Q: What does r²SCAN give for the amorphous HfO2–CoY interface (remark: a learned potential made the glass; this method failed a lab check: effective work function on HfO₂)?
A: The Φ_m,eff is 3.390 eV.